H2Li2OS in Pmn21
functional: HSE06
calculated energy band gap: 4.58 eV

AuIr3Y4 in P4/mmm, under an applied pressure of 1.5 GPa
functional: r²SCAN
calculated energy band gap: 0.00 eV

BC3Hf4 in Pm-3m
functional: HSE06
calculated energy band gap: 0.00 eV

RbPbRhF6 in F-43m, at 2 GPa
functional: HSE06
calculated energy band gap: 4.19 eV

Ag5La in F-43m
functional: HSE06
calculated energy band gap: 0.00 eV

ReRu2Y2 in Immm
functional: HSE06
calculated energy band gap: 0.00 eV

Al2AsGaSb2 in I4mm
functional: LAK
calculated energy band gap: 0.00 eV

Sn3Pt2Se10 in P-3m1, on the lattice of Sn3Pt2S10
functional: HSE06+D3(BJ)
calculated energy band gap: 0.00 eV

MnP-type vanadium monosulfide
functional: rSCAN
calculated energy band gap: 0.00 eV

copper(II) molybdate-III
functional: HSE06
calculated energy band gap: 2.55 eV

As2TiV in Pmc21, at the lattice parameters of VCrAs2
functional: HSE06
calculated energy band gap: 0.00 eV

SeO3 in R-3c
functional: HSE06
calculated energy band gap: 2.22 eV